Calculated properties

r²SCAN-L run on As1 Ga3 P1 Sb1 (P3m1, no. 156), P3m1 order with 8% unlike pairs (remark: doubtful: it includes the strain energy of another functional's geometry) finished: relative energy vs. the P3m1 ordering with 33% heteroatomic pairs = -1.059 meV/atom
RPA@r²SCAN run on Pt3 S3 Se1 Te2 (P3m1, no. 156), P3m1 order with 67% unlike pairs finished: relative energy vs. the P3m1 ordering with 33% heteroatomic pairs = -10.98 meV/atom